Calculations on a random distribution of Ni on the Ti sublattice of TiSi$_{2}$ (space group #70) (9% of Ti sites, equivalent to 2.9 per 100 total lattice sites) with PBEsol yield a typical nearest-neighbor distance d(Ni–Ni) of 4.60 angstrom, a typical shortest Ni–Ti distance for each Ni atom of 3.11 angstrom, a typical shortest Ni–Si distance for each Ni atom of 2.43 angstrom, a typical nearest-neighbor distance d(Ti–Ti) of 3.15 angstrom, a typical shortest Ti–Si distance for each Ti atom of 2.52 angstrom and a typical nearest-neighbor distance d(Si–Si) of 2.50 angstrom.